formula & system & theory & remark & result \\
\hline
B substituting for Si at the coincidence interface of tetragonal MoSi2(110) with N-terminated wurtzite AlN(000-1) & one solute atom per 0.71 nm², matched at 4:9 surface cells, rotated by 0.1°, AlN strained by -2.8% and -3.1% & r2SCAN & this method missed its lab check; an idealized interface, with no sites tried inside the AlN; the fracture surfaces are metastable; the conductor would break within itself first; includes a transfer of charge that parted faces wouldn't have & Rice-Wang change in the work of separation per solute atom (negative if embrittling) (solute on the AlN fracture surface) -4.53 eV; change in the work of separation per area (solute on the AlN fracture surface) -1.03 J/m² \\
interfacial Y at coincident Mo(001)/TiN(001) & area per solute 0.79 nm², supercell with 8:9 surface cells, rotation angle 45°, in-plane strains in TiN of -0.7% and -0.7% & RPBE & the same calculation in r2SCAN missed its lab check; an idealized interface, with no sites tried inside the TiN & Rice-Wang change in the work of separation per solute atom (negative if embrittling) (solute on the TiN fracture surface) 2.62 eV \\
Cu on a Si site at the Si-terminated CoSi2(111)/bcc Ta(110) coincidence interface & area per solute 1.22 nm², surface cell ratio 5:8, relative rotation 24.7°, residual Ta strain 0.5% / -1.5% & r2SCAN & this method missed its lab check; an idealized interface, with no sites tried inside the Ta; the conductor would break within itself first & Rice-Wang change in the work of separation per solute atom (negative if embrittling) (solute on the CoSi2 fracture surface) 0.27 eV; change in the work of separation per area (solute on the CoSi2 fracture surface) 0.04 J/m² \\
B impurity at the Σ5 (210)[001] symmetric tilt grain boundary in face-centered cubic Au & solute coverage of one atom per 0.76 nm² & PBEsol & only its sign in r2SCAN was checked against measurements & Rice-Wang change in the work of separation per solute atom (negative if embrittling) (solute at its most stable site on either fracture surface) -0.10 eV \\
Mn_Si at the coherent C54-TiSi2(001)/O-terminated SiO2(0001) (α-quartz) interface & 1 solute per 0.59 nm², 1:1 surface-cell coincidence, twist 0.1°, SiO2 strain -2.9% and -3.4%, axes set so that a < b < c & r2SCAN & this method missed its lab check; an idealized interface, with no sites tried inside the SiO2; may depend strongly on the coverage; the host has moments that may be an artifact; the conductor would break within itself first; the fracture surfaces are metastable; the bare oxygen-rich face may have a lower form & Rice-Wang change in the work of separation per solute atom (negative if embrittling) (solute on the TiSi2 fracture surface) 0.19 eV; change in the work of separation per area (solute on the TiSi2 fracture surface) 0.05 J/m² \\
B at the Σ11 (113)[1-10] symmetric tilt grain boundary in bcc W & one solute atom per 1.00 nm² & RPBE & only its sign in r2SCAN was checked against measurements & Rice-Wang change in the work of separation per solute atom (negative if embrittling) (solute left where the cleavage finds it) 0.74 eV \\
WSi2 (C11b) (211) twin boundary with Ru on Si sites & solute coverage of one atom per 0.85 nm² & r2SCAN & not checked against measurements & Rice-Wang change in the work of separation per solute atom (negative if embrittling) (solute at its most stable site on either fracture surface) -0.03 eV; change in the work of separation per area (solute at its most stable site on either fracture surface) -0.01 J/m²; free-surface segregation energy from a substitutional site in bulk WSi2 (negative if bound) (solute at its most stable site on either fracture surface) -2.83 eV \\
Cl at the coincidence interface of W(001) with TiN(001) & one solute atom per 0.80 nm², matched at 8:9 surface cells, rotated by 45°, TiN strained by -0.2% and -0.2% & PBEsol & the same calculation in r2SCAN missed its lab check; an idealized interface, with no sites tried inside the TiN; a lower, rearranged form isn't counted & Rice-Wang change in the work of separation per solute atom (negative if embrittling) (solute on the W fracture surface) -3.38 eV \\
interfacial P at coincident Cu(001)/TiN(001) & area per solute 0.83 nm², supercell with 13:9 surface cells, rotation angle 33.7°, in-plane strains in TiN of 1.5% and 1.5% & PBEsol & the same calculation in r2SCAN missed its lab check; an idealized interface, with no sites tried inside the TiN & Rice-Wang change in the work of separation per solute atom (negative if embrittling) (solute on the TiN fracture surface) 0.94 eV \\
Cl substituting for Al at the coincidence interface of NiAl(110) with two sheets of graphene & one solute atom per 1.04 nm², matched at 9:20 surface cells, rotated by 30°, graphene strained by 0.8% and -1.2% & RPBE+D4 & the same calculation in r2SCAN missed its lab check; an idealized interface, with no sites tried inside the graphene & Rice-Wang change in the work of separation per solute atom (negative if embrittling) (solute on the NiAl fracture surface) -0.41 eV \\
W substituting for Si at the Σ9 (221)[1-10] symmetric tilt grain boundary in fluorite CoSi2 & one solute atom per 1.27 nm² & r2SCAN & not checked against measurements & Rice-Wang change in the work of separation per solute atom (negative if embrittling) (solute left where the cleavage finds it) 1.69 eV; change in the work of separation per area (solute left where the cleavage finds it) 0.21 J/m²; free-surface segregation energy from a substitutional site in bulk CoSi2 (negative if bound) (solute left where the cleavage finds it) 0.83 eV \\
Si substituting for Hf at the (101) twin boundary in monoclinic HfO2 & charge 0, one solute atom per 0.82 nm² & DD-PBE0 & not checked against measurements & Rice-Wang change in the work of separation per solute atom (negative if embrittling) (solute at its most stable site on either fracture surface) -0.99 eV \\
P in place of Sc at the Al3Sc(111) / TaN(0001) (WC-type, Ta-terminated) coincidence interface & area per solute 0.87 nm², supercell with 1:4 surface cells, rotation angle 0°, in-plane strains in TaN of -1.6% and -1.6% & r2SCAN & this method missed its lab check; an idealized interface, with no sites tried inside the TaN; the host has moments that may be an artifact; the conductor would break within itself first & Rice-Wang change in the work of separation per solute atom (negative if embrittling) (solute on the Al3Sc fracture surface) 0.15 eV; change in the work of separation per area (solute on the Al3Sc fracture surface) 0.03 J/m² \\
Ti substituting for Co at the coincidence interface of Si-terminated CoSi2(111) with N-terminated WC-type TaN(0001) & one solute atom per 0.86 nm², matched at 7:12 surface cells, rotated by 10.9°, TaN strained by -2.2% and -2.2% & PBEsol & the same calculation in r2SCAN missed its lab check; an idealized interface, with no sites tried inside the TaN; a lower structure may exist; the clean interface may be only metastable; the conductor would break within itself first; the fracture surfaces are metastable & Rice-Wang change in the work of separation per solute atom (negative if embrittling) (solute on the CoSi2 fracture surface) 2.49 eV \\
Sn solute at the CSL-matched Mo(110)‖Ti(0001) interface & area per solute 1.05 nm², surface cell ratio 15:14, relative rotation 0.4°, residual Ti strain 1.4% / -0.6% & r2SCAN & this method missed its lab check; an idealized interface, with no sites tried inside the Ti; the partner has distorted; a lower, rearranged form isn't counted; the host has moments that may be an artifact & Rice-Wang change in the work of separation per solute atom (negative if embrittling) (solute on the Ti fracture surface) -0.99 eV; change in the work of separation per area (solute on the Ti fracture surface) -0.15 J/m² \\
Mn on the Mo site at the (114)[1-10] symmetric tilt grain boundary in C11b MoSi2 & solute coverage of one atom per 0.81 nm² & RPBE & not checked against measurements; the fracture surfaces are metastable & Rice-Wang change in the work of separation per solute atom (negative if embrittling) (solute at its most stable site on either fracture surface) -0.74 eV \\
Ta at the Ir/β-Si3N4 coincidence phase boundary, (111) plane of Ir against (0001) plane of β-Si3N4 & area per solute 1.60 nm², supercell with 25:3 surface cells, rotation angle 30°, in-plane strains in Si3N4 of 3.2% and 3.2% & PBEsol & the same calculation in r2SCAN missed its lab check; an idealized interface, with no sites tried inside the Si3N4; the fracture surfaces are metastable & Rice-Wang change in the work of separation per solute atom (negative if embrittling) (solute on the Ir fracture surface) 0.40 eV \\
Pd substitutional for Al at the θ-CuAl2 (211) twin boundary & solute coverage of one atom per 0.74 nm² & PBEsol & not checked against measurements & Rice-Wang change in the work of separation per solute atom (negative if embrittling) (solute left where the cleavage finds it) 0.58 eV \\
In at the coincidence interface of Rh(111) with Ti-terminated TiN(111) & one solute atom per 1.00 nm², matched at 16:13 surface cells, rotated by 13.9°, TiN strained by -0.4% and -0.4% & r2SCAN & this method missed its lab check; an idealized interface, with no sites tried inside the TiN; the conductor would break within itself first & Rice-Wang change in the work of separation per solute atom (negative if embrittling) (solute on the TiN fracture surface) 0.17 eV; change in the work of separation per area (solute on the TiN fracture surface) 0.03 J/m² \\
Mg at the coincidence interface of Cu(111) with Ta-terminated rock-salt TaN(111) & one solute atom per 0.72 nm², matched at 13:9 surface cells, rotated by 13.9°, TaN strained by -2.3% and -2.3% & PBEsol & the same calculation in r2SCAN missed its lab check; an idealized interface, with no sites tried inside the TaN; the partner has distorted; the conductor would break within itself first & Rice-Wang change in the work of separation per solute atom (negative if embrittling) (solute on the TaN fracture surface) -0.56 eV \\
substitutional Ru on Al sites at the NiAl(110)/3C-SiC(111) interface (Si-terminated SiC) & area per solute 1.16 nm², supercell with 10:14 surface cells, rotation angle 10.9°, in-plane strains in SiC of 1.4% and -0.6% & PBEsol & the same calculation in r2SCAN missed its lab check; an idealized interface, with no sites tried inside the SiC & Rice-Wang change in the work of separation per solute atom (negative if embrittling) (solute on the NiAl fracture surface) 0.61 eV \\
P substituting for Ru at the Σ9 (221)[1-10] symmetric tilt grain boundary in CsCl-type RuAl & one solute atom per 0.80 nm² & RPBE & not checked against measurements; the fracture surfaces are metastable & Rice-Wang change in the work of separation per solute atom (negative if embrittling) (solute at its most stable site on either fracture surface) -1.70 eV \\
Ni substituting for Ti at the coincidence interface of C54 TiSi2(001) with two sheets of graphene & 1 solute/0.59 nm², 1:4 surface cells, twisted by 0.1°, graphene strained by -2.8% and -3.4% in plane, shortest axis a and longest c & rev-vdW-DF2 & the same calculation in r2SCAN missed its lab check; an idealized interface, with no sites tried inside the graphene; the fracture surfaces are metastable & Rice-Wang change in the work of separation per solute atom (negative if embrittling) (solute on the TiSi2 fracture surface) -0.62 eV \\
Sb at the Σ3 (112)[1-10] symmetric tilt grain boundary in bcc Mo & one solute atom per 0.73 nm² & RPBE & only its sign in r2SCAN was checked against measurements & Rice-Wang change in the work of separation per solute atom (negative if embrittling) (solute at its most stable site on either fracture surface) -2.77 eV \\
Si-site Al substitution at the coincidence interface joining tetragonal WSi2(110) to Si-terminated 3C-SiC(111) & area per solute 0.71 nm², supercell with 4:9 surface cells, rotation angle 0.2°, in-plane strains in SiC of -1.7% and -2.5% & PBEsol & the same calculation in r2SCAN missed its lab check; an idealized interface, with no sites tried inside the SiC & Rice-Wang change in the work of separation per solute atom (negative if embrittling) (solute on the WSi2 fracture surface) -0.21 eV \\
Mg segregated at the Σ7 (321)[-111] symmetric tilt grain boundary in fcc Ir & solute coverage of one atom per 0.83 nm² & RPBE & only its sign in r2SCAN was checked against measurements & Rice-Wang change in the work of separation per solute atom (negative if embrittling) (solute left where the cleavage finds it) -0.18 eV \\
Ru replacing W at the coincidence heterointerface of the tetragonal polymorph of WSi2, (110) face, and the Ta-terminated (0001) face of WC-prototype TaN & area per solute 0.71 nm², supercell with 4:9 surface cells, rotation angle 0.2°, in-plane strains in TaN of 3.1% and 2.3% & r2SCAN & this method missed its lab check; an idealized interface, with no sites tried inside the TaN; the host has moments that may be an artifact; the conductor would break within itself first & Rice-Wang change in the work of separation per solute atom (negative if embrittling) (solute on the TaN fracture surface) 1.79 eV; change in the work of separation per area (solute on the TaN fracture surface) 0.40 J/m² \\
Cr-doped (20-21)[1-210] symmetric tilt GB in hcp Ru & solute coverage of one atom per 0.72 nm² & r2SCAN & only its sign was checked against measurements; the host has moments that may be an artifact & Rice-Wang change in the work of separation per solute atom (negative if embrittling) (solute at its most stable site on either fracture surface) -0.25 eV; change in the work of separation per area (solute at its most stable site on either fracture surface) -0.06 J/m² \\
Ge at the coincidence interface of Cu(111) with Ta-terminated trigonal Ta2N(0001) & one solute atom per 0.72 nm², matched at 13:9 surface cells, rotated by 13.9°, Ta2N strained by -1.2% and -1.2% & r2SCAN & this method missed its lab check; an idealized interface, with no sites tried inside the Ta2N; the conductor would break within itself first & Rice-Wang change in the work of separation per solute atom (negative if embrittling) (solute on the Ta2N fracture surface) -0.65 eV; change in the work of separation per area (solute on the Ta2N fracture surface) -0.14 J/m² \\
interfacial Ni in the Ru(0001)/N-TiN(111) coincidence interface (N-terminated TiN) & area per solute 1.01 nm², supercell with 16:13 surface cells, rotation angle 13.9°, in-plane strains in TiN of 0.3% and 0.3% & RPBE & the same calculation in r2SCAN missed its lab check; an idealized interface, with no sites tried inside the TiN & Rice-Wang change in the work of separation per solute atom (negative if embrittling) (solute on the Ru fracture surface) 0.05 eV \\
B interstitial at the Al-terminated θ-CuAl2(001)–Ta-terminated WC-type TaN(0001) coincidence interphase boundary & area per solute 1.08 nm², supercell with 3:15 surface cells, rotation angle 15°, in-plane strains in TaN of 0.1% and -3.7% & RPBE & the same calculation in r2SCAN missed its lab check; an idealized interface, with no sites tried inside the TaN; the fracture surfaces are metastable; may depend strongly on the coverage; the conductor would break within itself first & Rice-Wang change in the work of separation per solute atom (negative if embrittling) (solute on the TaN fracture surface) -0.34 eV \\
Y impurity at the Σ5 (310)[001] symmetric tilt grain boundary in face-centered cubic Cu & solute coverage of one atom per 0.81 nm² & PBEsol & only its sign in r2SCAN was checked against measurements & Rice-Wang change in the work of separation per solute atom (negative if embrittling) (solute at its most stable site on either fracture surface) 0.29 eV \\